Calculated properties

gas-phase ion-pair formation e⁻ + BMe2(tBu) → BMe2⁺ + tBu⁻ + e⁻ by CCSD(T)//ωB97X-D3(BJ) (remark: not checked against measurements) -> thermodynamic threshold energy at 0 K 10.12 eV
a-In-Zn-O (cation ratio In:Zn = 1:5), O atom (bonded to 4 Zn; 3.83 Å from the defect) at interstitial H (charge -1; as a hydroxyl; nearest metals Zn at 2.4 Å, Zn at 2.5 Å, Zn at 2.7 Å, Zn at 2.8 Å and In at 2.8 Å) by r²SCAN (remark: not checked against measurements; a learned potential made the glass; it may ionize in a larger cell; metals trap two of the electrons, and in HSE06 such forms are almost never as stable as charge +1; includes a lasting rearrangement of the glass; without the cell's charged background, about 0.2 eV higher per unit of positive charge; with the core hole its sign may differ) -> O 1s binding energy shift in the initial-state approximation, relative to the O mean in the pristine film -0.62 eV, ΔE_B(O 1s, initial state) with respect to the same site in the defect-free cell 0.01 eV
amorphous Ta2O5 bearing 4.7 OH groups per square nanometer, N atom (in C4H14N2OZr; bonded to 2 C and Zr; accepting an H bond from O) of the adsorbed product of the step O-Zr(NMe2)3* + H2O → O-Zr(NMe2)2(OH)* + HNMe2 (earlier: Zr(NMe2)4 binds at O-H and loses NMe2 as HNMe2), surface coverage 0.79 nm⁻² by HSE06 ΔSCF on r2SCAN+rVV10 geometries (remark: its lab check passed, but had no case like this; one small patch, and a learned potential made the glass; the surface is metastable, as it has a lower form; one NMe2 had taken a further hydrogen beforehand, which the equation doesn't show; the product may have lower forms) -> N 1s BE (vs. E_vac of the adsorbate-free surface, one-point calibration to experiment) 403.00 eV
a-SiO2 surface, OH coverage 4.1 nm⁻², etch step (*O)3Si(OH) + HF(g) + HF(g) → (*O)3SiF + HF(g) + H2O(g) (HF replacing OH, with a second HF as the proton's relay), at one SiO₄ unit with initial-state Si–O distances of 1.59, 1.61, 1.64 and 1.65 Å, lateral cell area 1.45 nm² by transition-state theory on HSE06-D3(BJ)//r2SCAN+rVV10 (remark: r2SCAN+rVV10 missed its lab check on barriers; one patch of a glass that a learned potential made; one site of one small amorphous model; the surface is metastable, as it has a lower form) -> log10 of the rate coefficient in s⁻¹ for crossing the activation barrier from the adsorbed state, 25 °C -11.5, log10 of the rate coefficient in s⁻¹ for crossing the activation barrier from the adsorbed state, 250 °C -1.4, log10 of the rate coefficient in s⁻¹ for crossing the activation barrier from the adsorbed state, 600 °C 3.9
AuAl2 (Fm-3m), free-standing 1.1 nm thick (100) film, 7 atomic layers, both faces Al-terminated, 300 K, current along [011] by PBEsol on rescaled r2SCAN geometries (remark: not checked against measurements) -> G_ball/W (ΔE_F = -0.2 eV) 10.7 G₀/nm, G_ball/W (ΔE_F = -0.1 eV) 10.5 G₀/nm, G_ball/W (ΔE_F = +0.1 eV) 10.3 G₀/nm, G_ball/W (ΔE_F = +0.2 eV) 9.93 G₀/nm
MgO (Fm-3m), Sc on Mg's site next to Ti on Mg's site, charge +1, spin 1, about C2v symmetry, nucleus: O with 1 Sc at 2.10 Å and 5 Mg at 2.13 to 2.14 Å, 3.6 Å from the atom with the most spin, mean of 2 alike by DD-PBE0 on HSE06 geometries -> ¹⁷O hyperfine coupling (A_xx + A_yy + A_zz)/3 0.10 MHz, ¹⁷O dipolar hyperfine coupling T (A∥ = a_iso + 2T) -0.30 MHz, ¹⁷O C_Q 0.41 MHz, Voronoi atomic spin population ρ 0.003 electrons
a-In-Zn-O (cation ratio In:Zn = 1:2), Zn atom (bonded to 4 O at 1.93 to 2.01 Å), pristine, quenched model 5 by LAK on r2SCAN geometries (remark: such values missed their lab check; a learned potential made the glass) -> ⁶⁷Zn quadrupole coupling constant (C_Q) -9.0 MHz
a-Ga-Zn-O (cation ratio Ga:Zn = 1:2), Ga atom (bonded to 6 O; 2.79 Å from the defect) at interstitial H (charge +1; as a hydroxyl; nearest metals Ga at 2.5 Å, Zn at 2.6 Å, Zn at 2.7 Å, Ga at 2.8 Å and Zn at 3.0 Å) by r²SCAN (remark: such values missed their lab check; a learned potential made the glass; includes a lasting rearrangement of the glass) -> ⁷¹Ga NMR quadrupolar coupling parameter C_Q 9.1 MHz, asymmetry parameter of the nuclear quadrupole interaction 0.43
monoclinic ZrO2 (P21/c), Ru on Zr's site, charge -1, spin 1/2, about C1 symmetry, nucleus: O with 3 Zr at 2.09 to 2.15 Å, 2.72 Å from the atom with the most spin by HSE -> p contribution to the site's PAW-sphere spin magnetisation 0.027 electrons
θ-Al2O3 (C2/m, #12), Cl hopping between interstitial positions, path: the lowest for long-range travel along one line, charge +1 by HSE (remark: a rival form or path lies close; not checked against measurements) -> migration volume (positive if pressure raises the barrier) -1.3 Å^3, strain derivative of the migration barrier for biaxial strain in the (001) plane (tensile positive) 40 meV/%, slope of the hopping barrier versus tensile strain for uniaxial loading along [100] -87 meV/%
reaction AlH(iPr-amd)* → AlH* + iPr-amd* on Al-terminated NiAl(100), iPr-amd: N,N'-diisopropylacetamidinate by harmonic transition-state theory on r2SCAN+rVV10//rev-vdW-DF2 (remark: the same calculation in rev-vdW-DF2 missed its lab check on barriers; the barrier may be too low, as DFT didn't follow the whole path) -> base-10 logarithm of the forward reaction rate constant in s⁻¹ at 200 °C 3.9, base-10 logarithm of the forward reaction rate constant in s⁻¹ at 300 °C 5.7, base-10 logarithm of the forward reaction rate constant in s⁻¹ at 400 °C 7.0, log10 of the reverse rate coefficient in s⁻¹ per surface site at 300 °C, for unit coverages of the reacting species 1.4
PH3 adsorbed on bare tetragonal SrTiO3(001), SrO-ended, coverage 0.83 per nm², intact by HSE06-D3//r2SCAN+rVV10 (remark: not checked against measurements; the real surface's reconstruction is left out) -> adsorption energy E_ads (negative = exothermic) -0.53 eV
wurtzite GaN (P6_3mc, #186), Si-on-Ga substitution next to a Ca-on-Ga substitution (Si_Ga–Ca_Ga), charge +1, spin 1/2, about C1 symmetry, nucleus: N with 4 Ga at 1.93 to 1.96 Å, 2.89 Å from the atom with the most spin by PBEsol on HSE06 geometries -> isotropic hyperfine parameter A_iso of ¹⁴N 2.13 MHz, dipolar hyperfine coupling T of ¹⁴N (A∥ = A_iso + 2T) 3.32 MHz, ¹⁴N NQCC 0.32 MHz, Voronoi atomic spin population ρ 0.063 electrons
gaseous Sb(CF3)Cl2, name: dichloro(trifluoromethyl)antimony by binary-encounter-Bethe (BEB) theory on Hartree-Fock orbitals with an ωB97M-V threshold (remark: this method missed its lab check) -> total electron-impact ionization cross section at the peak 13.3 Å²
oxygen interstitial defect in a-In-Ga-O, In/Ga = 1/1, where the defect of charge 0 is a peroxide species, first O coordinated to Ga at 1.91 Å and In at 2.38 Å, second to In at 2.12 and 2.13 Å by HSE06 (relaxed in HSE06) (remark: a learned potential made the glass; not checked against measurements, and a related check on crystals missed; one site in one model) -> U_eff -0.77 eV
isolated Mo adatom on Al(111) with 25% Mg in the top layer by r2SCAN+rVV10 (remark: this method missed its lab check on metal adatoms; functionals disagree on its spin; the added element's arrangement is assumed; one such structure, met by chance) -> adsorption energy of the atom from vacuum, after it has incorporated into or reconstructed the surface -5.727 eV
*CH3CH2CH3 → *CH3CH2CH2 + *H over Ir(100) by RPBE//rev-vdW-DF2 (remark: the reactant is unbound in this method, so this means little) -> forward activation barrier from the adsorbed reactant 0.61 eV
pristine (101) facet of anatase TiO2, C atom (in C4H12HfN2; bonded to 3 H and N; one of 4 alike) of the adsorbed product of the step Hf(NMe2)3* → Hf(NMe2)2* + NMe2* (earlier: Hf(NMe2)4 dissociates at its bond to NMe2), surface coverage 0.86 nm⁻² by r2SCAN ΔSCF on r2SCAN+rVV10 geometries (remark: not checked against measurements; the product may have lower forms) -> C 1s core-level shift (CLS) vs. C bonded to 3 H and N in gas-phase TDMAH, averaged over 8 such atoms -0.38 eV, initial-state effect on the C 1s CLBE shift, referenced to C bonded to 3 H and N in Hf(NMe2)4 vapor, mean over 8 such atoms 0.98 eV, ΔE_FS for C 1s relative to C bonded to 3 H and N in gaseous Hf(NMe2)4, mean of 8 such atoms -1.36 eV
wurtzite ZnO, Sn-on-Zn substitution next to a N-on-O substitution (Sn_Zn–N_O), charge +1, Cs symmetry, further mode above the host's phonon bands: the highest of 2, largest on an O with 1 Sn and 3 Zn as neighbours by r²SCAN -> ω_harm 611 1/cm
HfO2 (Pca2_1, #29), La-on-Hf substitution next to a F-on-O substitution (La_Hf–F_O), charge +1, spin 1/2, on the O site with 3 Hf at a mean 2.10 Å, about C1 symmetry, nucleus: F with 2 Hf at 2.11 to 2.18 Å and 1 La at 2.46 Å, part of the defect, 3.41 Å from the atom with the most spin by HSE (remark: a lower, rearranged state exists; the electron may be partly the host's own; in a test radical the isotropic part was over 25% off the all-electron value) -> ¹⁹F isotropic hyperfine interaction A_iso 0.37 MHz, anisotropic ¹⁹F hyperfine constant b (A∥ = a + 2b) 1.33 MHz
bare β-Mo2N(001), ordered monolayer of the carboxylic acid C13H26O2 (R-COOH → RCOO* + ½ H2, R = dodecyl), 5.54 molecules per nm², 1 per cell by rev-vdW-DF2 (remark: this kind of calculation missed its lab check; r2SCAN+rVV10's magnetism here may be an artefact; such tilts were far too large) -> chain tilt θ_t away from the perpendicular to the surface 23 deg
zincblende Si0.5Ge0.5, missing Si atom next to a Sn-on-Ge substitution (V_Si–Sn_Ge), an ordered alloy, charge 0, spin 1, about C3v symmetry, nucleus: Si with 3 Ge at 2.39 to 2.44 Å and 1 Sn at 2.70 Å, 4.31 Å from the atom with the most spin, mean of 3 alike by HSE (remark: the ground state is unsure; probably depends on the cell's size; the isotropic part lacks core polarization) -> isotropic hyperfine interaction with the ²⁹Si nucleus -25.2 MHz, b(²⁹Si) (A∥ = a + 2b) -4.22 MHz
Ta5N6 (P6_3/mcm, #193), Fe hopping between interstitial positions by RPBE on r2SCAN geometries (remark: not checked against measurements; a lower path may be missing; may be a little too low, as the path may rely on the cell's periodic images) -> barrier to migration parallel to the (001) plane 3.24 eV, upper bound on the migration barrier for three-dimensional diffusion 5.68 eV, formation energy of the highest transition state for Fe migration, referenced to bulk Fe 5.96 eV
(0001) face of beta-Si3N4 carrying 6.0 NH2 sites and 6.0 NH sites per nm², band of the twist of NH2 bonded to Hf and Si (one mode per cell) at the reacting site after the step N-H* + Hf(NEtMe)4 → N-Hf(NEtMe)3* + HNEtMe, computational cell 1.5 nm² in area by rev-vdW-DF2 (remark: not checked against measurements; the product may have lower forms) -> surface-normal component of the infrared intensity per cell 1.0 km/mol